DFT results

According to rev-vdW-DF2, the reaction Ru(EtCp)2* → Ru(cyclo[C(CHCH3)CHCHCHCH])(EtCp)* + H* on Al-terminated RuAl(100) precovered with 6.2 CH3 per nm² (1.61 nm² of surface per periodic cell) (remark: this method missed its lab check on clean surfaces' barriers; it binds differently on the clean surface) has a ΔE_a,app (covered − clean), with gas-phase reference states of 0.52 eV. At the rev-vdW-DF2 level, the transfer of one hydrogen atom from H2O2* to the surface, leaving OOH*, on Ir(111) initially covered with 1.9 Cp rings/nm² (1.61 nm² of surface per periodic cell) (remark: this method missed its lab check on clean surfaces' barriers; the layer has a lower arrangement that the search missed; the clean surface's cell may differ in width) shows a ΔE_a,app (covered − clean), with gas-phase reference states of -0.18 eV. At the RPBE//rev-vdW-DF2 level, the step (CH3)2NNH2* → CH3N(CH2)NH2* + H* on hfac-precovered Ru(0001) (1.3 hfac/nm²) (1.59 nm² cell, hfac: hexafluoroacetylacetonate) (remark: the clean surface's cell may differ in width) shows a ΔE_a,app (covered − clean), with gas-phase reference states of -0.46 eV. According to r²SCAN+rVV10//rev-vdW-DF2, the loss of one Br atom from adsorbed MoO2Br2 to the Mo(321) surface, leaving MoO2Br* and Br*, at a hydrogen precoverage of 10.8 atoms per nm² (1.11 nm² of surface per periodic cell) (remark: the same calculation in rev-vdW-DF2 missed its lab check on clean surfaces' barriers; the layer rearranges into a higher form than its reference, and a lower one may exist; the clean surface's value is doubtful) has a ΔE_a,app (covered − clean), with gas-phase reference states of 1.59 eV. At the optB88-vdW//rev-vdW-DF2 level, the reaction Rh(C2H4)2(Cp)* → Rh(cyclo[CCHCHCHCH])(C2H4)2* + H* on Rh(211) precovered with 7.9 NH per nm² (1.78 nm² of surface per periodic cell) (remark: the same calculation in rev-vdW-DF2 missed its lab check on clean surfaces' barriers; the clean surface was searched harder than the layer; it binds differently on the clean surface; the clean surface's value is doubtful) shows a ΔE_a,app (covered − clean), with gas-phase reference states of 2.35 eV. According to rev-vdW-DF2, the dissociation of adsorbed SiH3N(CH3)2 into adsorbed SiH2N(CH3)2 and H on Ni/Si-terminated NiSi(111) with 6.9 preadsorbed Cl atoms per nm² (1.16 nm² of surface per periodic cell) (remark: this method missed its lab check on clean surfaces' barriers; the surface itself rearranges; the layer rearranges into a higher form than its reference, and a lower one may exist; the clean surface's value is doubtful; it binds differently on the clean surface) has a ΔE_a,app (covered − clean), with gas-phase reference states of 1.38 eV. At the RPBE//rev-vdW-DF2 level, the reaction H2O* + O* → 2 OH* on Si-terminated TaSi2(10-12) precovered with 11.8 O per nm² (1.53 nm² cell) (remark: the layer has a lower arrangement that the search missed; the surface itself rearranges; the layer rearranges into a lower form than its reference; the barrier may be too low, as DFT didn't follow the whole path) shows a ΔE_a,app (covered − clean), with gas-phase reference states of -0.45 eV. At the rev-vdW-DF2 level, the reaction Si2H6* → 2 SiH3* on Ni-terminated δ-Ni2Si(100) (axes b < a < c) precovered with 2.9 CH2CHCH2 per nm² (1.05 nm² of surface per periodic cell) (remark: this method missed its lab check on clean surfaces' barriers; the layer rearranges into a higher form than its reference, and a lower one may exist; the clean surface was searched harder than the layer; only an estimate, as no saddle converged) shows a ΔE_a,app (covered − clean), with gas-phase reference states of 1.17 eV. At the optB88-vdW//rev-vdW-DF2 level, SiHCl3* → SiHCl2* + Cl* on tetragonal MoSi2(112), Si-terminated, 8.1 CO nm⁻² precoverage (1.24 nm² of surface per periodic cell) (remark: the same calculation in rev-vdW-DF2 missed its lab check on clean surfaces' barriers; the layer has a lower arrangement that the search missed; the barrier may be too high, as the path starts above the reactants' lowest state; the surface itself rearranges; counts from the reactant's rearranged layer; the top may be too high, as its layer is in a higher form than the reactant's; may include a further rebuilding of the surface; a lower path, on which other bonds change too, may exist; it binds differently on the clean surface) shows a ΔE_a,app (covered − clean), with gas-phase reference states of 0.83 eV. According to rev-vdW-DF2, AlH(CH3)2(ads) → Al(CH3)2(ads) + H(ads) over Cp-precovered (3.7 per nm²) Al/Ni-terminated NiAl(110) (1.64 nm² of surface per periodic cell) (remark: this method missed its lab check on clean surfaces' barriers; the layer rearranges into a higher form than its reference, and a lower one may exist; the clean surface's cell may differ in width) has a ΔE_a,app (covered − clean), with gas-phase reference states of 0.76 eV. At the optB88-vdW//rev-vdW-DF2 level, the TiBr4* + H* → TiBr3* + HBr* step on Si-terminated TiSi2(111) in the C54 structure at 17.6 nm⁻² H precoverage (1.36 nm² of surface per periodic cell) (remark: the same calculation in rev-vdW-DF2 missed its lab check on clean surfaces' barriers; the layer has a lower arrangement that the search missed; the barrier may be too high, as the path starts above the reactants' lowest state; the surface itself rearranges; the layer rearranges into a higher form than its reference, and a lower one may exist; the search may have missed a lower arrangement of the layer; may include a further rebuilding of the surface; the path's real top is probably higher; only an estimate, as no saddle converged; it binds differently on the clean surface) shows a ΔE_a,app (covered − clean), with gas-phase reference states of 1.52 eV. According to r²SCAN+rVV10//rev-vdW-DF2, the reaction Si2H6* → SiH3SiH2* + H* on Co/Si-terminated CoSi(100) precovered with 1.9 (Cp) per nm² (1.56 nm² cell) (remark: the same calculation in rev-vdW-DF2 missed its lab check on clean surfaces' barriers; the slab's lower magnetic state isn't used; the clean surface's value is doubtful; the clean surface's cell may differ in width) has a ΔE_a,app (covered − clean), with gas-phase reference states of -0.06 eV. At the RPBE//rev-vdW-DF2 level, the reaction NiCp(NO)* → Ni(cyclo[CCHCHCHCH])(NO)* + H* on Si-terminated NiSi2(111) precovered with 7.8 H per nm² (1.15 nm² of surface per periodic cell) (remark: the surface itself rearranges; the layer rearranges into a higher form than its reference, and a lower one may exist; it binds differently on the clean surface) shows a ΔE_a,app (covered − clean), with gas-phase reference states of 1.41 eV. According to RPBE//rev-vdW-DF2, the reaction Si3H8* → SiH3SiH2* + SiH3* on Si-terminated MnP-type RhSi(011) (axes b < a < c) precovered with 10.1 F per nm² (1.58 nm² of surface per periodic cell) (remark: the layer has a lower arrangement that the search missed; the surface itself rearranges; counts from the reactant's rearranged layer; the top may be too high, as its layer is in a higher form than the reactant's; may include a further rebuilding of the surface; only an estimate, as no saddle converged; it binds differently on the clean surface; the clean surface's value is doubtful) has a ΔE_a,app (covered − clean), with gas-phase reference states of 1.17 eV.